First-principles data

With vdW-DF-cx, we obtain for Cu on the Pd site in MgCu2-type BaPd<sub>2</sub> (1 in 16) (remark: doubtful) a near-Fermi-level density of states (DOS, window half-width ≈ 0.4 eV) of 0.322 states/eV per atom. Calculations on the Ca<sub>4</sub>CTeI<sub>2</sub>(010) surface (C2/m) (4.2 Å film) with GGA-PBEsol yield a calculated band-gap energy of 1.46 eV. Calculations on an isolated sheet of 1T-chromium ditelluride (2 layers) with rVV10 yield a net spin moment of 0.83 Bohr magnetons per atom. Calculations on an isolated sheet of 2H-plumbous iodide (2 layers) with HSE06@PBE yield a calculated band-gap energy of 3.08 eV. When bulk PbI2 (P-3m1) is measured, the band gap is 2.4 eV (approximate). With HSE, we obtain for the (0001) surface of trimagnesium diphosphide (Mg<sub>3</sub>P<sub>2</sub>) (P-3m1) (13.0 Å film) a valence band maximum below the vacuum level of 4.26 eV. With GGA-PBEsol, we obtain for Nb substituting for Zr in ZrNi4Zn (F-43m) (1 in 4) a unit-cell parameter a of 6.658 Å, an average distance from the dopant site to its 16 nearest neighbors of 2.764 Å and a volume change per atom of -1.040 %. With LDA, we obtain for Mo on the Hf site in D023 hafnium trialuminide (I4/mmm) (1 in 10) a ΔE<sub>sub</sub> of 1.12 eV. Calculations on the Rh<sub>2</sub>SiGe(010) surface (Pmc2<sub>1</sub>) (19.3 Å film) with GGA-PBEsol yield a near-Fermi-level density of states (DOS, window half-width ≈ 0.2 eV) of 0.349 states/eV per atom. With LDA (VWN), we obtain for an isolated sheet of MoReS<sub>4</sub> (Cm) (3 layers) a near-Fermi-level density of states (DOS, window half-width ≈ 0.2 eV) of 0.450 states/eV per atom. With GGA-PBE, we obtain for B on the C site (site 4 of 6) in WSi<sub>2</sub>C<sub>3</sub> (P3m1) (1 in 24) a ΔE<sub>sub</sub> of 1.45 eV. Calculations on a neutral Li vacancy in LiYGa<sub>4</sub> (P-6m2) (36-atom cell, from the pure elements) with GGA-PBE yield a ΔE<sub>f</sub> of 0.88 eV. Calculations on Al on the Si site in zinc silicon nitride (ZnSiN<sub>2</sub>) (R3m) (1 in 7) with optB88-vdW (remark: doubtful: it includes the strain energy of another functional's geometry) yield a ΔE<sub>sub</sub> of -1.12 eV. Calculations on the Al<sub>5</sub>P<sub>2</sub>As<sub>3</sub>(010) surface (Cm) (5.9 Å film) with GGA-PBE yield a calculated band-gap energy of 0.29 eV. With GGA-PBE, we obtain for C on the N site in Ti<sub>2</sub>NBr (P-6m2) (under -1% of biaxial strain in the (0001) plane (on the ordered crystal's own axes), 1 in 9) (remark: doubtful: it includes the strain energy of another functional's geometry) a ΔE<sub>sub</sub> of 1.69 eV. Calculations on Sc on the Ta site in CaTaFe<sub>4</sub> (F-43m) (1 in 4) with PET-OMat-S (machine-learned potential) yield a ΔE<sub>sub</sub> of -0.53 eV. With HSE, we obtain for Y<sub>2</sub>CdP<sub>2</sub>Br<sub>2</sub> (R3m) a calculated widest DOS gap near the Fermi level E<sub>F</sub> of 1.188 eV and a calculated E<sub>gap</sub> (HOMO-LUMO) of 1.188 eV. Calculations on a neutral Zn vacancy in CdMgZn2Se2Te2 (Cmm2) (32-atom cell, from the pure elements) with GGA-PBE (remark: doubtful) yield a ΔE<sub>f</sub> of 2.63 eV. With GGA-PBE, we obtain for cubic strontium hafnium oxide (Pm-3m) a maximum phonon frequency at Γ (simulation cell) of 849.8 cm^-1. Calculations on PtPdSi<sub>2</sub> (Pmn2<sub>1</sub>) with r²SCAN yield a near-Fermi-level density of states (DOS, window half-width ≈ 0.2 eV) of 0.215 states/eV per atom. Calculations on Ti on the Al site in alpha-aluminum(III) oxide (R-3c) (1 in 16) with mBJ yield a net μ<sub>spin</sub> per cell of 1 μB and a largest atomic spin magnetic moment of 0.897 μB. With GGA-PBE, we obtain for Cl on the N site in ZrMoN<sub>2</sub> (P-6m2) (1 in 18) a ΔE<sub>sub</sub> of 3.37 eV. With GGA-PBEsol, we obtain for GaAlAs<sub>2</sub> (Pmn2<sub>1</sub>) (remark: doubtful) a static relative permittivity of 13.6. Calculations on PaS<sub>2</sub> (Fm-3m) with MACE-MPA-0 (machine-learned potential) yield a volume of 23.1 Å3/atom. With optB88-vdW, we obtain for WMoTe4 (Pmmn) a directional harmonic mean hole mass ⟨1/m<sub>h</sub>*⟩⁻¹ of 1.254 m0, a polycrystalline shear modulus in the Voigt-Reuss-Hill approximation of 23.76 GPa and a Hill Young's modulus E<sub>H</sub> of 58.98 GPa.